Simulation summary

According to r²SCAN, Ti4Co2AgIn4 in P2/m, monoclinic ((001) plane strained biaxially by -1.2%) (remark: doubtful: the average over energy may be far from the value at the Fermi level itself, and can even change the other way) has a DOS within ~0.4 eV of EF of 0.658 states/eV per atom.